Calculated properties

formula	symmetry	system	method	remark	result
SrMg2As2	P-3m1	under uniaxial strain of +1.5% in the [0001] direction	PET-OMAD-S (machine-learned potential)	-	volume per atom 24.8 Å³ per atom
In3Al2P3As2	R3m	-	r2SCAN-L	-	formation enthalpy -0.44 eV per atom
InGa2Al2Sb5	I-4m2	-	DFT (r2SCAN)	-	lowest optical-branch frequency at the BZ center (negative for an imaginary mode) 40.73 cm-1
KAgRbIrH6	F-43m	-	hybrid DFT (HSE06)	-	lowest optical-branch frequency at the BZ center (negative for an imaginary mode) -398.6 cm-1
WRh4	I4/mmm	-	DFT-PBEsol	-	bulk modulus 292 GPa
MoAsP	Pmn21	-	SCAN	doubtful: it includes the strain energy of another functional's geometry	mixing energy relative to MoAs2 and MoP2 in the P-6m2 structure 11.20 meV/atom
YBiO2I2	P4mm	-	DFT (LDA)	-	lowest optical-branch frequency at the BZ center (negative for an imaginary mode) 58.11 cm-1; ε_∞ (isotropic average) 6.625; long-wavelength refractive index n_∞ averaged over polarisation directions 2.574; birefringence n_∥ − n_⊥ relative to the optic axis -0.338
SrAl2Te4	P4/nbm	-2% biaxial strain parallel to (110)	MN15-L	-	calculated energy gap 1.85 eV
CaRu2GeAs	I4mm	-	hybrid DFT (HSE06)	without LO-TO splitting	highest Γ-point phonon frequency 292 cm-1
HfZrTa2Si2	Fmm2	-	DFT (r2SCAN)	-	electronic density of states near the Fermi level (within about 0.2 eV) 0.515 states/eV per atom; directionally averaged bare plasma frequency 4.048 eV; bulk resistivity × MFP, directional mean 14.58 10⁻¹⁶ Ω m²
CsBaF3	R3c	-	DD-r2SCANH+SOC	-	calculated energy gap 10.60 eV
HfSn2SiO8	Cmm2	-	DFT-PBEsol	-	bulk modulus 221 GPa